Relaxed structures from a DFT study of these cases:
- an O vacancy with 2 N in place of 2 O beside it near the interface of amorphous HfO2 on amorphous In2O3
- an O vacancy near the interface of amorphous HfO2 on amorphous In2O3

They can include metastable forms and reference structures, such as a clean host or a free molecule. Learned potentials proposed many of the starting structures, and made any amorphous part.

A periodic cell (Hf40In52N2O155, charge -2), relaxed in r2SCAN:
249
Lattice="11 0 0 0 11 0 0 0 26.2338" pbc="T T T"
O 5.912 9.508 0.139
O 9.525 7.151 0.192
Hf 7.693 8.193 0.161
Hf 5.583 5.544 0.314
O 0.006 4.61 0.39
In 1.837 5.725 0.525
O 3.912 6.532 0.525
O 1.056 0.863 0.573
In 9.842 0.267 0.669
O 7.737 0.897 0.746
O 2.712 3.709 0.99
O 2.815 9.683 1.104
In 5.731 0.354 1.361
In 0.745 2.949 1.427
In 4.401 8.353 1.509
O 3.78 1.298 1.588
O 6.471 7.223 1.596
O 8.659 9.332 1.625
O 9.861 2.042 1.942
In 10.716 8.308 1.856
O 1.5 7.22 2.045
In 7.88 2.951 2.06
O 5.606 4.576 2.061
In 2.11 0.156 2.449
O 6.122 1.953 2.686
In 4.219 3.063 2.704
O 0.969 4.72 2.916
O 8.223 4.863 2.881
O 5.435 9.911 2.955
O 0.194 10.155 2.983
O 1.319 1.945 3.291
In 7.41 9.216 3.259
O 4.29 7.345 3.431
In 6.396 5.963 3.457
In 10.097 5.324 3.591
In 2.347 6.404 3.744
O 10.052 7.454 3.715
In 10.222 1.54 3.977
O 8.207 2.208 4.204
O 3.521 4.476 4.157
O 7.104 7.621 4.45
O 2.644 10.558 4.48
In 1.619 3.571 4.644
In 6.358 1.044 4.684
O 4.365 1.985 4.683
In 4.193 8.993 4.813
O 7.859 10.521 4.818
O 10.47 3.483 4.913
In 0.737 9.565 4.96
O 2.21 8.043 5.207
O 6.391 4.988 5.429
O 1.349 5.578 5.542
In 8.896 7.559 5.555
O 10.66 0.468 5.677
In 8.222 3.64 5.745
O 9.193 5.535 5.654
In 4.772 3.678 5.879
In 3.204 0.817 6.144
O 5.075 10.602 6.074
O 6.657 2.374 6.417
O 1.847 2.531 6.438
O 10.319 8.884 6.438
O 4.564 7.86 6.636
In 8.93 10.541 6.625
In 10.804 4.886 6.844
In 2.635 6.716 6.925
O 7.556 7.876 7.139
O 4.123 5.152 7.245
In 5.973 6.295 7.189
In 0.298 1.601 7.525
O 4.179 2.256 7.545
O 9.668 3.161 7.554
O 1.858 10.89 7.613
In 5.669 9.338 7.823
In 5.984 1.384 8.134
O 1.485 4.963 8.133
O 7.377 10.747 8.082
O 10.087 0.107 8.37
O 1.548 7.658 8.418
O 9.825 5.996 8.462
In 0.412 9.371 8.489
In 2.913 3.577 8.561
O 7.197 5.06 8.627
In 8.202 7.234 9.054
O 5.942 7.635 9.056
O 4.678 10.845 9.084
O 1.434 2.131 9.383
In 8.985 3.963 9.437
In 2.671 0.355 9.614
In 0.627 6.146 9.586
O 9.647 8.765 9.611
O 6.421 2.174 9.995
In 8.645 10.836 9.959
O 4.022 4.262 10.12
In 6.042 4.282 10.23
O 1.373 9.923 10.38
O 10.658 4.521 10.53
O 9.313 1.869 10.629
O 6.691 9.942 10.849
In 5.609 7.887 11.078
In 5.472 0.658 11.165
In 0.323 2.654 11.193
O 3.533 7.333 11.194
O 7.959 7.326 11.172
O 7.885 4.205 11.344
O 3.498 1.119 11.418
O 0.629 7.004 11.462
O 5.773 5.826 11.673
In 9.832 8.194 11.713
In 2.027 8.588 11.817
O 1.92 4.188 11.923
In 3.703 5.349 11.959
O 9.158 10.23 11.951
In 8.207 2.447 12.467
In 7.697 5.856 12.698
In 0.247 5.328 12.841
O 6.707 0.877 12.862
O 0.894 1.438 12.871
In 2.917 2.421 13.036
O 10.209 3.557 13.02
In 7.296 9.875 12.983
O 4.585 3.648 13.111
O 5.797 8.461 13.088
O 9.562 6.75 13.336
O 0.233 8.976 13.258
O 3.171 9.153 13.443
In 10.361 10.858 13.546
O 9.193 1.494 14.078
O 3.935 6.059 14.117
O 7.218 3.302 14.198
O 1.573 3.825 14.432
O 3.681 1.086 14.538
O 6.78 5.854 14.542
Hf 4.429 8.04 14.649
O 8.774 9.383 14.577
Hf 0.074 2.573 14.688
O 0.816 6.348 14.684
In 2.264 10.507 14.674
Hf 5.485 4.206 14.802
Hf 10.523 7.882 15.074
O 0.566 0.523 15.245
Hf 2.465 5.443 15.518
O 6.082 8.293 15.637
O 1.218 8.85 15.649
O 9.628 3.633 15.742
Hf 8.054 2.242 15.816
O 3.633 3.812 15.975
O 3.764 9.794 16.079
O 9.195 6.474 16.188
Hf 4.783 0.719 16.256
O 5.937 2.591 16.271
O 3.333 7.175 16.304
Hf 7.118 6.821 16.388
Hf 8.318 10.012 16.509
N 9.251 0.787 16.562
O 0.864 2.52 16.7
O 5.693 5.352 16.703
O 10.024 8.949 16.913
N 6.442 10.861 17.045
Hf 9.379 4.801 17.35
Hf 2.343 8.622 17.296
O 1.808 5.079 17.397
Hf 0.087 0.843 17.463
O 3.483 1.143 17.623
O 8.048 3.274 17.63
Hf 2.56 3.151 17.685
O 7.565 8.366 17.673
Hf 6.226 4.02 18.038
O 0.836 7.456 18.103
O 1.295 10.309 18.079
O 7.643 5.676 18.243
O 4.425 3.35 18.585
O 10.651 4.54 18.806
O 8.601 10.272 18.821
Hf 10.241 8.651 18.939
Hf 6.585 9.809 18.867
O 1.491 1.702 19.049
O 10.058 1.646 19.085
O 3.215 9.074 19.177
Hf 2.874 0.171 19.431
Hf 1.298 5.863 19.352
O 5.837 8.017 19.462
O 3.256 6.236 19.63
O 2.147 3.928 19.654
O 4.976 10.889 19.741
O 9.128 7.277 19.836
O 6.107 4.573 20.06
Hf 0.229 2.994 20.161
Hf 7.164 6.543 20.152
Hf 8.938 0.617 20.424
O 10.56 10.025 20.378
Hf 4.102 3.749 20.532
Hf 4.065 7.72 20.52
O 7.223 1.882 20.558
O 0.523 7.551 20.568
O 3.648 1.756 20.808
O 7.169 10.334 20.975
O 0.31 5 21.188
O 8.423 5.217 21.241
O 1.99 10.772 21.267
Hf 5.613 0.839 21.419
O 9.582 2.562 21.367
O 5.516 6.677 21.504
Hf 7.477 3.549 21.813
Hf 9.906 6.595 21.809
Hf 0.887 9.155 21.791
O 7.83 7.663 21.93
O 1.099 2.54 22.011
O 3.191 4.767 22.007
O 5.388 2.917 22.1
O 2.808 8.099 22.054
O 9.292 0.2 22.384
O 10.03 8.578 22.63
O 4.315 0.001 22.696
Hf 2.507 1.129 22.833
Hf 8.02 9.626 22.839
Hf 1.314 4.511 23.028
O 6.486 4.811 23.196
O 0.658 6.539 23.185
Hf 10.238 1.845 23.298
Hf 6.548 6.831 23.34
O 8.194 2.791 23.497
O 6.832 0.321 23.563
Hf 4.468 4.445 23.612
O 6.149 8.853 23.558
O 0.824 0.646 23.79
O 3.022 2.871 23.83
O 9.193 6.321 23.83
O 1.182 9.089 23.836
O 10.736 3.732 23.998
O 4.605 6.47 23.968
Hf 2.667 7.36 24.017
O 2.505 5.283 24.516
Hf 5.068 10.345 24.506
Hf 10.482 7.923 24.658
O 8.574 9.032 24.745
O 3.154 0.463 24.851
O 3.554 8.963 24.881
O 9.403 1.185 25.051
Hf 7.462 1.797 25.107
In 9.387 4.852 25.361
O 6.925 6.569 25.387
O 4.981 3.938 25.503
O 5.494 1.185 25.579
O 1.297 7.42 25.589
Hf 1.811 10.113 25.58
In 3.559 2.283 25.879
O 7.845 3.631 26.172
O 10.874 9.524 26.209

A periodic cell (Hf40In52N2O155), relaxed in r2SCAN:
249
Lattice="11 0 0 0 11 0 0 0 26.2338" pbc="T T T"
O 10.917 9.486 0.046
Hf 7.733 8.185 0.235
O 5.917 9.501 0.209
O 0.022 4.573 0.35
Hf 5.497 5.531 0.278
O 9.557 7.165 0.295
In 9.881 0.24 0.65
O 1.121 0.806 0.562
In 1.798 5.719 0.692
O 3.864 6.53 0.663
O 7.768 0.849 0.753
O 2.721 3.671 0.998
O 2.902 9.647 1.241
In 5.741 0.352 1.367
In 0.758 2.924 1.413
O 3.784 1.273 1.591
In 4.488 8.338 1.605
O 6.488 7.308 1.72
O 8.697 9.348 1.696
O 9.907 1.999 1.897
In 7.924 2.923 2.033
In 10.697 8.336 1.964
O 5.607 4.642 2.061
O 1.477 7.268 2.18
In 2.152 0.17 2.507
O 6.111 2.014 2.626
In 4.209 3.109 2.649
O 0.973 4.737 2.854
O 8.252 4.799 2.964
O 5.575 10.068 3.111
O 0.223 10.194 3.069
O 1.343 1.956 3.293
In 7.473 9.155 3.342
In 6.479 5.969 3.466
In 10.138 5.356 3.616
O 4.307 7.474 3.558
In 2.39 6.481 3.849
O 10.02 7.473 3.805
In 10.26 1.483 3.936
O 8.235 2.097 4.099
O 3.497 4.55 4.128
O 2.669 10.559 4.524
In 6.304 0.982 4.564
O 4.294 2.055 4.6
In 1.606 3.612 4.622
O 7.168 7.584 4.564
O 10.461 3.458 4.83
O 7.895 10.511 4.843
In 4.252 9.069 4.977
In 0.783 9.597 5.047
O 6.384 5.027 5.418
O 2.246 8.075 5.359
O 1.288 5.596 5.54
In 8.232 3.604 5.565
O 9.187 5.472 5.645
O 10.676 0.476 5.68
In 8.955 7.497 5.725
In 4.758 3.736 5.804
In 3.186 0.897 6.121
O 5.096 10.784 6.079
O 6.626 2.41 6.22
O 1.792 2.571 6.431
O 10.345 8.913 6.472
In 8.948 10.563 6.615
O 4.63 8.008 6.79
In 10.77 4.831 6.895
In 2.604 6.742 7.033
O 4.129 5.224 7.193
In 5.98 6.343 7.155
O 7.576 7.899 7.256
O 9.605 3.055 7.436
In 0.288 1.559 7.518
O 4.17 2.362 7.456
O 1.83 10.892 7.564
In 5.945 1.344 7.866
O 7.394 10.802 7.981
O 1.507 5.008 8.124
In 5.823 9.28 8.143
O 10.005 6.38 8.151
O 10.073 0.067 8.397
In 2.893 3.587 8.544
In 0.348 9.301 8.535
O 7.3 5.018 8.571
O 1.626 7.687 8.591
O 4.609 10.929 8.935
In 8.259 7.05 9.094
O 5.935 7.375 9.126
O 1.42 2.146 9.346
In 8.685 3.423 9.349
In 2.607 0.347 9.567
O 6.557 2.271 9.65
In 0.525 6.098 9.591
O 9.613 8.749 9.722
In 8.604 10.693 10.009
O 4.018 4.249 10.109
O 10.414 4.361 10.058
In 6.022 4.397 10.158
O 6.607 9.815 10.326
O 1.321 9.954 10.387
O 9.278 1.715 10.641
In 5.533 0.607 10.856
In 0.236 2.783 11.119
In 5.737 7.872 11.142
O 7.981 7.171 11.184
O 3.575 1.148 11.257
O 7.803 4.111 11.296
O 3.581 7.366 11.266
O 0.523 6.955 11.466
O 1.814 4.282 11.783
O 5.781 5.807 11.754
In 9.712 8.195 11.845
In 1.965 8.542 11.753
In 3.68 5.373 11.929
O 8.861 10.147 12.126
In 8.153 2.416 12.438
O 6.682 0.911 12.498
In 7.783 5.701 12.717
O 0.861 1.536 12.774
In 2.878 2.416 12.81
O 10.147 3.648 12.904
In 0.278 5.395 12.999
O 5.715 8.815 12.981
O 4.473 3.677 13.097
O 0.244 9.023 13.238
O 9.554 6.744 13.438
O 3.064 9.145 13.408
In 10.335 10.882 13.453
In 7.131 10.186 13.631
O 9.189 1.515 14.036
O 7.122 3.257 14.147
O 3.972 6.083 14.102
O 3.593 1.119 14.367
O 1.467 3.988 14.373
Hf 4.417 8.089 14.524
O 6.863 5.812 14.559
In 2.195 10.489 14.635
Hf 0.026 2.637 14.65
O 0.865 6.495 14.743
Hf 5.446 4.269 14.757
O 8.968 9.371 14.755
O 0.554 0.584 15.174
Hf 10.499 7.968 15.192
O 6.144 8.267 15.378
Hf 2.478 5.511 15.523
N 6.769 0.229 15.578
Hf 7.93 2.132 15.745
O 9.616 3.704 15.66
O 1.19 8.955 15.776
Hf 4.772 0.851 15.907
O 3.601 3.834 15.9
O 3.858 9.867 15.989
O 3.383 7.252 16.241
O 5.861 2.69 16.299
O 9.196 6.559 16.257
Hf 7.104 6.885 16.349
N 9.324 0.882 16.631
O 0.886 2.578 16.637
Hf 8.338 10.148 16.614
O 5.661 5.443 16.67
O 9.978 8.975 17.155
Hf 9.371 4.787 17.298
Hf 2.504 8.686 17.299
Hf 0.178 0.874 17.413
O 3.522 1.196 17.44
O 1.895 5.133 17.421
Hf 2.606 3.165 17.631
O 8.007 3.297 17.556
O 7.176 8.625 17.579
Hf 6.217 4.092 17.986
O 1.41 10.316 18.132
O 7.639 5.742 18.23
O 1.056 7.502 18.195
O 4.429 3.416 18.586
O 10.674 4.568 18.769
O 8.15 10.636 18.756
O 1.553 1.735 18.98
O 10.138 1.635 19.081
Hf 10.492 8.588 19.056
O 3.547 9.071 19.124
Hf 6.43 9.705 19.151
Hf 2.946 0.237 19.3
O 5.082 0.185 19.448
Hf 1.355 5.844 19.383
O 2.153 3.931 19.65
O 5.929 7.9 19.701
O 3.348 6.131 19.758
O 9.179 7.309 19.837
O 6.162 4.582 20.049
Hf 0.259 3.018 20.137
Hf 7.251 6.438 20.22
Hf 8.918 0.674 20.357
O 10.472 10.084 20.363
Hf 4.107 3.913 20.515
O 7.228 1.901 20.61
O 0.605 7.64 20.686
Hf 4.095 7.648 20.673
O 3.633 1.809 20.781
O 6.947 10.265 21.081
O 2.186 10.672 21.116
O 0.341 5.041 21.186
Hf 5.535 0.974 21.286
O 9.599 2.566 21.339
O 8.498 5.192 21.32
O 5.498 6.543 21.649
Hf 7.494 3.547 21.869
Hf 9.957 6.64 21.87
O 1.138 2.571 21.979
O 7.862 7.614 21.975
Hf 0.905 9.338 21.964
O 5.368 2.987 22.059
O 3.17 4.768 22.073
O 2.843 8.093 22.175
O 9.128 0.209 22.323
O 4.436 0.079 22.69
Hf 2.538 1.111 22.707
O 10.049 8.608 22.714
Hf 8.011 9.593 22.897
O 0.725 0.332 23.149
Hf 1.308 4.488 23.063
Hf 10.222 1.761 23.21
O 6.543 4.738 23.315
O 0.61 6.48 23.299
Hf 6.625 6.762 23.437
O 8.185 2.67 23.486
O 6.129 8.766 23.594
Hf 4.473 4.393 23.652
O 6.943 0.145 23.829
O 3.015 2.798 23.835
O 9.15 6.304 23.888
O 10.724 3.628 23.972
O 1.227 8.995 23.962
Hf 2.697 7.289 24.12
O 4.675 6.373 24.175
O 2.511 5.226 24.548
Hf 5.081 10.286 24.512
Hf 10.495 7.877 24.748
O 3.003 0.362 24.754
O 8.587 8.975 24.802
O 9.488 1.122 25.016
O 3.618 8.879 24.996
Hf 7.487 1.688 25.129
In 9.399 4.745 25.321
O 4.945 3.875 25.548
O 6.949 6.552 25.507
O 5.438 1.145 25.572
O 1.343 7.389 25.702
Hf 1.9 9.955 25.74
In 3.504 2.181 25.864
O 7.89 3.557 26.173

A periodic cell (Hf40In52N2O155, charge +1, net moment 1 μB), relaxed in r2SCAN:
249
Lattice="11 0 0 0 11 0 0 0 26.2338" pbc="T T T"
O 10.9 9.481 0.01
Hf 5.461 5.549 0.247
Hf 7.705 8.16 0.215
O 5.858 9.491 0.22
O 9.523 7.193 0.296
O 10.941 4.527 0.383
O 1.072 0.828 0.537
O 3.775 6.518 0.515
In 9.821 0.221 0.586
O 7.73 0.844 0.7
In 1.715 5.68 0.75
O 2.687 3.67 0.985
O 2.807 9.694 1.152
In 5.727 0.356 1.358
In 0.734 2.871 1.375
In 4.346 8.318 1.46
O 3.777 1.282 1.573
O 6.403 7.257 1.622
O 8.648 9.349 1.68
O 9.88 1.949 1.875
In 10.685 8.362 1.938
In 7.926 2.887 2.004
O 5.526 4.668 2.031
O 1.48 7.316 2.148
In 2.127 0.166 2.483
O 6.1 2.043 2.597
In 4.194 3.099 2.66
O 0.987 4.791 2.849
O 8.233 4.778 2.913
O 0.185 10.22 3.084
O 5.604 10.19 3.201
O 1.338 1.967 3.265
In 6.474 5.95 3.412
O 4.237 7.528 3.443
In 7.461 9.205 3.353
In 10.11 5.351 3.579
In 2.351 6.489 3.832
O 10.018 7.473 3.772
In 10.255 1.44 3.919
O 8.223 2.061 4.085
O 3.487 4.525 4.145
O 7.152 7.572 4.486
O 2.652 10.586 4.524
In 6.319 0.98 4.563
O 4.344 2.016 4.634
In 1.573 3.615 4.617
O 10.429 3.448 4.76
In 4.211 9.07 4.898
O 7.876 10.481 4.935
In 0.76 9.612 5.058
O 2.22 8.083 5.331
O 6.397 5.007 5.391
In 8.261 3.591 5.547
O 1.291 5.597 5.547
O 9.198 5.489 5.628
O 10.67 0.496 5.711
In 8.94 7.522 5.67
In 4.769 3.728 5.812
In 3.194 0.896 6.151
O 5.063 10.688 6.173
O 6.673 2.378 6.253
O 1.81 2.57 6.41
O 10.332 8.919 6.487
O 4.597 7.926 6.697
In 8.95 10.565 6.687
In 10.768 4.922 6.923
In 2.619 6.751 7.015
In 6.011 6.345 7.145
O 4.16 5.215 7.22
O 7.553 7.91 7.185
In 0.311 1.609 7.532
O 4.186 2.364 7.486
O 9.634 3.139 7.457
O 1.862 10.92 7.633
In 5.99 1.409 7.949
In 5.69 9.356 7.927
O 1.531 5.051 8.137
O 7.382 10.777 8.116
O 9.972 6.404 8.223
O 10.092 0.131 8.424
In 2.954 3.655 8.575
O 7.269 5.167 8.605
O 1.631 7.733 8.555
In 0.394 9.374 8.587
In 8.23 7.207 9.105
O 4.7 10.981 9.053
O 5.983 7.684 9.171
O 1.479 2.191 9.352
In 8.741 3.587 9.373
In 2.669 0.39 9.632
In 0.557 6.176 9.6
O 6.592 2.41 9.682
O 9.615 8.836 9.729
In 8.604 10.798 10.043
O 4.057 4.345 10.15
O 10.495 4.43 10.114
In 6.058 4.518 10.226
O 1.395 9.978 10.466
O 9.314 1.835 10.634
O 6.652 10.067 10.908
In 5.557 0.876 10.965
In 0.321 2.817 11.105
O 7.965 7.303 11.23
O 3.637 7.447 11.243
In 5.755 8.044 11.241
O 3.572 1.276 11.328
O 7.87 4.31 11.31
O 0.557 7.021 11.487
O 1.855 4.356 11.826
O 5.79 5.927 11.819
In 9.745 8.237 11.848
In 2.045 8.571 11.868
In 3.705 5.463 11.981
O 9.022 10.259 12.096
In 8.296 2.638 12.451
O 6.732 1.267 12.601
O 0.894 1.551 12.778
In 7.702 5.87 12.842
In 2.889 2.511 12.939
O 10.227 3.634 12.913
In 0.277 5.414 12.981
O 4.526 3.737 13.15
O 5.945 8.692 13.293
O 0.294 9.04 13.273
In 7.211 10.358 13.378
In 10.478 10.971 13.353
O 9.558 6.766 13.452
O 3.221 9.007 13.568
O 9.215 1.542 14.055
O 7.271 3.697 14.187
O 3.995 6.119 14.182
O 3.53 1.118 14.447
O 1.549 3.921 14.383
Hf 0.086 2.611 14.693
O 6.674 6.265 14.68
O 0.835 6.446 14.739
O 8.88 9.322 14.686
In 2.26 10.399 14.725
Hf 5.415 4.435 14.81
Hf 4.661 8.119 14.776
Hf 10.52 8.023 15.144
O 0.523 0.484 15.172
N 6.77 0.31 15.403
Hf 7.851 2.196 15.601
Hf 2.465 5.534 15.551
O 9.733 3.742 15.65
O 1.294 8.816 15.735
Hf 4.788 0.827 15.93
O 3.622 3.882 15.938
O 3.941 9.841 16.031
O 5.852 2.724 16.202
O 6.235 8.563 16.157
O 9.268 6.611 16.387
O 3.479 7.19 16.37
N 9.288 0.914 16.512
Hf 8.18 10.085 16.488
O 0.961 2.411 16.631
Hf 7.177 6.891 16.579
O 5.718 5.418 16.765
O 10.136 9.346 16.93
Hf 9.406 4.728 17.298
Hf 0.194 0.706 17.415
O 1.822 5.056 17.406
Hf 2.405 8.525 17.384
O 8.022 3.226 17.459
O 3.672 1.161 17.573
Hf 2.612 3.111 17.634
O 1.612 10.34 17.942
Hf 6.242 3.999 18.008
O 7.981 8.499 17.987
O 0.836 7.412 18.083
O 7.668 5.609 18.281
O 7.682 0.031 18.403
O 4.435 3.385 18.58
Hf 10.061 8.384 18.741
O 10.664 4.445 18.761
O 10.063 1.6 18.923
O 1.51 1.617 18.985
O 3.324 8.981 19.24
Hf 6.498 9.635 19.166
Hf 2.942 0.132 19.357
Hf 1.285 5.781 19.36
O 5.868 7.734 19.383
O 2.148 3.839 19.636
O 3.237 6.148 19.648
O 5.01 10.854 19.732
O 10.026 9.976 19.813
O 9.168 6.997 19.895
Hf 0.232 2.905 20.091
O 6.15 4.46 20.109
Hf 8.822 0.656 20.197
Hf 7.208 6.354 20.242
Hf 4.093 3.646 20.534
O 7.114 1.799 20.601
O 0.543 7.516 20.577
Hf 4.084 7.568 20.573
O 3.629 1.659 20.828
O 7.16 10.114 20.952
O 9.536 2.474 21.23
O 0.327 4.921 21.159
O 1.861 10.639 21.158
O 8.444 5.108 21.382
Hf 5.585 0.772 21.527
O 5.552 6.623 21.592
Hf 7.438 3.46 21.833
Hf 9.947 6.522 21.832
Hf 1.033 8.973 21.893
O 1.061 2.426 21.953
O 3.22 4.702 21.986
O 7.886 7.591 21.972
O 2.854 7.958 22.15
O 9.266 0.12 22.175
O 5.347 2.817 22.171
O 10.099 8.542 22.637
O 4.218 10.814 22.664
Hf 2.458 1.027 22.788
Hf 8.1 9.546 22.833
Hf 1.332 4.408 23.007
Hf 10.204 1.71 23.174
O 6.488 4.721 23.24
O 0.671 6.447 23.194
O 6.757 0.276 23.4
Hf 6.622 6.746 23.418
O 8.233 2.7 23.468
Hf 4.459 4.354 23.624
O 6.196 8.773 23.617
O 0.78 0.491 23.704
O 2.968 2.775 23.789
O 10.744 3.591 23.939
O 9.189 6.272 23.894
O 1.242 8.941 23.929
O 4.678 6.357 24.132
Hf 2.686 7.219 24.171
O 2.534 5.161 24.478
Hf 5.046 10.243 24.494
Hf 10.48 7.838 24.729
O 3.131 0.403 24.815
O 8.583 8.982 24.764
O 9.35 0.99 24.918
O 3.57 8.877 24.991
Hf 7.444 1.713 25.066
In 9.399 4.666 25.255
O 5.489 1.087 25.514
O 4.96 3.846 25.527
O 6.956 6.512 25.467
Hf 1.824 10.086 25.614
O 1.24 7.233 25.655
In 3.526 2.219 25.858
O 7.885 3.492 26.119

A periodic cell (Hf40In52N2O155, charge +2), relaxed in r2SCAN:
249
Lattice="11 0 0 0 11 0 0 0 26.2338" pbc="T T T"
O 10.921 9.524 -0.003
Hf 5.461 5.63 0.184
Hf 7.715 8.213 0.175
O 5.903 9.562 0.201
O 9.531 7.231 0.27
O 10.902 4.575 0.432
O 3.75 6.602 0.406
O 1.073 0.877 0.548
In 9.821 0.251 0.611
O 7.732 0.924 0.725
In 1.706 5.697 0.756
O 2.671 3.717 0.976
O 2.803 9.751 1.157
In 5.72 0.425 1.341
In 0.724 2.903 1.38
In 4.34 8.376 1.403
O 3.77 1.339 1.543
O 6.373 7.302 1.542
O 8.665 9.408 1.632
O 9.886 1.983 1.898
In 10.711 8.395 1.904
In 7.923 2.906 1.995
O 5.463 4.755 1.984
O 1.499 7.335 2.136
In 2.126 0.21 2.495
O 6.075 2.115 2.596
In 4.184 3.156 2.645
O 0.961 4.809 2.865
O 8.138 4.744 3.11
O 0.189 10.234 3.073
O 5.593 10.246 3.171
O 1.319 2.001 3.281
In 7.474 9.311 3.298
In 6.277 6.08 3.395
O 4.273 7.52 3.399
In 10.091 5.393 3.571
O 9.973 7.494 3.699
In 2.349 6.502 3.815
In 10.241 1.488 3.955
O 8.204 2.044 4.056
O 3.467 4.572 4.135
O 7.098 7.673 4.403
O 2.655 10.606 4.519
In 6.288 1.016 4.566
O 4.309 2.058 4.619
In 1.562 3.638 4.625
O 10.387 3.502 4.816
In 4.218 9.087 4.863
O 7.859 10.503 4.946
In 0.755 9.635 5.052
In 8.094 3.771 5.281
O 2.221 8.098 5.278
O 6.291 5.122 5.366
O 1.265 5.624 5.54
In 8.859 7.592 5.567
O 10.674 0.51 5.72
O 9.17 5.567 5.66
In 4.729 3.761 5.817
In 3.187 0.918 6.148
O 5.067 10.721 6.134
O 6.651 2.481 6.209
O 1.806 2.588 6.412
O 10.301 8.905 6.451
O 4.569 7.956 6.667
In 8.953 10.584 6.687
In 10.739 4.88 6.87
In 2.589 6.754 6.967
O 4.104 5.234 7.227
In 5.95 6.37 7.213
O 7.544 7.913 7.153
O 4.183 2.383 7.479
In 0.311 1.637 7.572
O 1.856 10.935 7.625
O 9.791 3.164 7.677
In 6.02 1.486 7.939
In 5.663 9.414 7.88
O 1.481 5.02 8.135
O 7.378 10.821 8.117
O 10.091 0.135 8.425
O 1.518 7.706 8.45
O 9.808 6.002 8.506
In 2.932 3.654 8.581
O 7.186 5.186 8.645
In 0.394 9.411 8.573
O 4.69 0.003 9.02
In 8.183 7.256 9.075
O 5.938 7.736 9.112
O 1.48 2.177 9.401
In 8.988 3.973 9.469
In 2.678 0.383 9.629
In 0.604 6.173 9.61
O 9.609 8.815 9.65
O 6.489 2.341 9.751
In 8.612 10.89 10.02
O 4.035 4.332 10.148
In 6.059 4.389 10.239
O 1.407 9.954 10.431
O 10.669 4.54 10.608
O 9.347 1.903 10.669
In 5.503 0.866 10.965
O 6.583 10.032 10.957
In 0.342 2.635 11.203
O 3.597 7.402 11.246
O 7.934 7.363 11.186
In 5.678 8.006 11.182
O 3.521 1.199 11.393
O 7.9 4.285 11.364
O 0.602 7.063 11.465
O 5.778 5.891 11.738
In 9.765 8.241 11.764
In 2.057 8.594 11.875
O 1.935 4.199 11.969
In 3.718 5.405 11.999
O 9.045 10.259 12
O 6.749 1.227 12.559
In 8.314 2.59 12.556
In 7.668 5.94 12.742
In 0.21 5.297 12.788
O 0.877 1.375 12.914
In 2.893 2.461 13.015
O 10.233 3.477 13.084
O 4.585 3.656 13.157
In 7.122 10.271 13.196
O 9.578 6.696 13.328
O 5.923 8.529 13.264
O 0.301 9.004 13.272
In 10.361 10.864 13.467
O 3.211 9.077 13.571
O 3.981 6.086 14.149
O 9.147 1.374 14.238
O 7.253 3.402 14.332
O 8.855 9.187 14.439
O 3.462 1.049 14.526
O 1.604 3.729 14.504
O 6.741 6.001 14.623
O 0.848 6.273 14.612
Hf 4.575 8.072 14.73
Hf 0.108 2.486 14.781
Hf 5.469 4.25 14.833
In 2.142 10.385 14.778
Hf 10.577 7.842 15.001
N 6.685 0.14 15.355
O 0.354 0.377 15.373
Hf 2.48 5.442 15.51
O 1.336 8.669 15.682
Hf 7.818 1.993 15.774
O 9.678 3.417 15.832
Hf 4.752 0.726 15.966
O 3.657 3.803 15.967
O 6.283 8.39 16.01
O 3.902 9.751 16.093
Hf 8.074 9.747 16.184
O 5.832 2.557 16.311
O 9.219 6.362 16.28
O 3.496 7.108 16.369
Hf 7.18 6.694 16.479
O 5.719 5.307 16.746
O 10.042 8.955 16.681
O 0.907 2.313 16.785
N 8.88 0.478 17.068
Hf 2.46 8.511 17.345
Hf 9.384 4.602 17.355
O 1.839 5.022 17.383
Hf 0.059 0.638 17.639
O 3.612 1.095 17.609
Hf 2.603 3.064 17.614
O 7.962 3.155 17.587
O 7.954 8.541 17.935
O 1.553 10.294 17.933
Hf 6.218 3.952 18.076
O 0.866 7.403 18.065
O 7.836 0.29 18.172
O 7.651 5.606 18.293
O 4.425 3.299 18.608
Hf 10.11 8.422 18.627
O 10.683 4.547 18.807
O 10.012 1.871 18.968
O 1.439 1.52 19.141
Hf 6.639 9.741 19.078
Hf 1.335 5.812 19.327
O 3.296 8.986 19.262
Hf 2.934 0.105 19.367
O 10.105 10.243 19.363
O 5.914 7.933 19.454
O 2.161 3.833 19.613
O 3.302 6.16 19.648
O 5.082 10.863 19.697
O 9.176 7.143 19.863
Hf 0.27 2.988 20.139
O 6.125 4.501 20.122
Hf 7.231 6.431 20.209
Hf 8.903 0.798 20.259
Hf 4.093 3.66 20.535
O 7.16 1.857 20.57
O 0.577 7.565 20.554
Hf 4.126 7.606 20.58
O 3.651 1.653 20.835
O 7.378 10.205 20.817
O 0.374 4.981 21.176
O 1.884 10.62 21.229
O 9.565 2.562 21.313
O 8.457 5.187 21.331
Hf 5.604 0.821 21.5
O 5.608 6.654 21.577
Hf 7.476 3.521 21.828
Hf 9.982 6.596 21.796
Hf 1.149 8.922 21.941
O 1.087 2.469 22.003
O 3.237 4.731 21.986
O 7.927 7.669 21.953
O 9.401 0.153 22.149
O 5.381 2.843 22.151
O 2.952 7.941 22.209
O 10.16 8.596 22.614
O 4.265 10.843 22.646
Hf 2.487 1.055 22.8
Hf 8.154 9.603 22.813
Hf 1.359 4.475 23.02
Hf 10.253 1.774 23.233
O 6.527 4.755 23.224
O 0.703 6.528 23.183
O 6.809 0.308 23.322
Hf 6.694 6.782 23.394
O 8.257 2.758 23.481
Hf 4.497 4.389 23.604
O 6.246 8.808 23.605
O 0.829 0.567 23.801
O 3.02 2.812 23.783
O 9.204 6.324 23.851
O 10.778 3.659 23.977
O 1.301 8.982 23.972
O 4.749 6.38 24.155
Hf 2.756 7.257 24.267
O 2.577 5.197 24.479
Hf 5.091 10.287 24.475
Hf 10.515 7.885 24.714
O 8.623 9.034 24.733
O 3.189 0.451 24.804
O 9.355 1.023 24.937
O 3.622 8.941 25.031
Hf 7.468 1.788 25.076
In 9.404 4.756 25.264
O 7.021 6.534 25.439
O 5.533 1.133 25.473
O 4.993 3.885 25.511
Hf 1.834 10.189 25.609
O 1.227 7.226 25.659
In 3.548 2.284 25.84
O 7.908 3.553 26.133
